Within r2SCAN, tetragonal Pd7SbP2 in #139 is found to have a real part of the dielectric function at 633 nm of -3.2 and an imaginary part of the relative permittivity at 633 nm of 14.